[HSE06@PBE] TlO4Cl (F-43m), +1.5% isotropic strain within the (110) plane: theoretical band gap = 6.18 eV
[DFT-PBE] GeSb2Se2Te2, free-standing 2D crystal (remark: doubtful): electron affinity = 4.56 eV
[GFN1-xTB (tight binding)] ordered Hf0.25Ti0.75O2 (Immm), +1.5% isotropic strain within the (001) plane: hole mass (harmonic mean over directions) = 0.812 m_e, energy relative to the unstrained cell = 4.843 meV/atom, mean in-plane stress, positive in tension = 5.140 GPa
[RPBE] Ba3GeS4 (Pm-3m): formation energy = -1.64 eV per atom
[GFN1-xTB (tight binding)] Nb3WS8 (Imm2) (remark: doubtful: this method may have relaxed the cell to another structure than the given one): lowest optical phonon at the zone centre (negative if imaginary) = -80.94 cm⁻¹
[DFT (LDA)] NbSe2 (niobium(IV) selenide), free-standing 2D crystal: lattice constant a = 3.399 Å, mean distance to the nearest neighbour = 2.574 Å, height between the outermost atoms = 3.332 Å, shortest distance from Se to its first shell of neighbours = 2.574 Å, longest distance from Se to its first shell of neighbours = 2.574 Å
[DFT-PBE] alpha-trisilicon tetranitride, (0001) in-plane biaxial strain of +2.4%, no out-of-plane cell relaxation (remark: doubtful): energy relative to the unstrained cell = 19.51 meV/atom
[PET-OMat-S (machine-learned potential)] HfNbC2 (P4/mmm), +4.5% isotropic strain within the (001) plane: lowest optical phonon at the zone centre (negative if imaginary) = 162.3 cm⁻¹
[DFT-PBE] MnVO3 (R-3) (remark: doubtful): density of states within about 0.2 eV of the Fermi level = 0.388 states/eV per atom, spin polarisation near the Fermi level = -90.04 %
[DFT-PBEsol] Pb2ZrTiO6 (lead zirconate titanate 50/50) (Pmm2), +0.5% isotropic strain within the (010) plane: volume = 13.7 Å³ per atom
[DFT-HSE06] TiBr2, sheet, -1.2% uniaxial strain along a shortest lattice vector: ionization potential = 4.89 eV
[DFT (LDA)] stage-2 LiC12: theoretical band gap = 0.00 eV [experimental value: band gap = 0 eV (a metal, no gap)]